{"formula": "HfTi3C2N2", "sg": "C2/m", "xc": "HISS", "N(E) within ~0.4 eV of E_F [states/eV per atom]": 0.258}
{"formula": "Pd2AuAgSn4", "sg": "No. 10", "case": "neutral Au_Ag defect, 32-atom cell", "xc": "hybrid DFT (HSE06)", "N(E) within ~0.4 eV of E_F [states/eV per atom]": 0.298}
{"formula": "Cu2ZnGeSTe3", "sg": "No. 8", "case": "Hg_Zn defect, 1 in 4", "xc": "DFT (r2SCAN)", "N(E) within ~0.4 eV of E_F [states/eV per atom]": 0.114}
{"formula": "InGa3N2As2", "sg": "No. 6", "xc": "r2SCAN+SOC", "N(E) within ~0.4 eV of E_F [states/eV per atom]": 0.082}
{"formula": "Ba4Pb2Bi5", "sg": "No. 10", "xc": "DFT (PBEsol)", "N(E) within ~0.4 eV of E_F [states/eV per atom]": 0.499, "isotropic shear modulus μ (Hill approximation) [GPa]": 15.51, "Young's modulus (Voigt–Reuss–Hill average) [GPa]": 40.43, "largest normal-mode wavenumber at the simulation cell's Brillouin-zone center [1/cm]": 117.7, "Poisson's ratio (Voigt–Reuss–Hill average)": 0.303, "polycrystalline P-wave velocity [km s⁻¹]": 2.602}
{"formula": "Y3Fe8Ni", "sg": "No. 166", "case": "neutral v_Y defect (20-fold site), 36-atom cell", "xc": "DFT (r2SCAN)", "N(E) within ~0.4 eV of E_F [states/eV per atom]": 0.683, "spin polarization near the Fermi level [%]": -50.45, "net spin magnetisation per cell [Bohr magnetons]": 58.25, "largest local spin magnetic moment μ_spin [Bohr magnetons]": 2.925}
{"formula": "Sr2IrCoSi2", "sg": "No. 115", "case": "neutral Ar_i defect, 24-atom cell", "xc": "TASK", "N(E) within ~0.4 eV of E_F [states/eV per atom]": 0.429}
{"formula": "L21 TiCu2Al", "case": "Ag_Cu defect, 1 in 16", "xc": "HISS", "N(E) within ~0.4 eV of E_F [states/eV per atom]": 0.300}